## ordered Hf0.75Zr0.25O2 (R-3m), at 5 GPa
DFT (r2SCAN) results
computed minimum direct band gap: 4.259 eV

## Zn4Hg3Te7 (R3m), -1.5% biaxial strain in the (0001) plane
vdW-DF-cx results
remark: doubtful: the gap is so narrow that the bands may be crossed or inverted
computed minimum direct band gap: 0.057 eV

## MoSe2 (P-6m2), at 2 GPa
DD-PBE0 results
computed minimum direct band gap: 1.901 eV
experimental value: MoSe2 (2H, P63/mmc) at ambient pressure: smallest direct gap = 1.6 eV

## C3H3BrN2S3 (P21/m)
DFT (LDA) results
computed minimum direct band gap: 1.547 eV

## IrSeBr (Pmmn), on the lattice of IrSBr
HISS results
computed minimum direct band gap: 1.648 eV

## ZnGeN2 (R3m)
hybrid DFT (HSE06) results
computed minimum direct band gap: 0.512 eV
experimental value: ZnGeN2 (Pna21): band gap = 3.4 eV (photoluminescence)

## ordered Cd0.75Zn0.25Se (R3m)
evGW0@PBEsol results
computed minimum direct band gap: 1.389 eV

## SnGe3Se3Te (Pm)
PBE0@PBE results
computed minimum direct band gap: 1.696 eV